Simulation summary

We ran GGA-PBEsol on Na2ZnSiSe4 (I-4) and found that its CBM effective mass is 0.21 m_e.
When Cd<sub>4</sub>Se<sub>2</sub>STe (Cm) is calculated with LAK, the CBM effective mass is 0.13 m_e.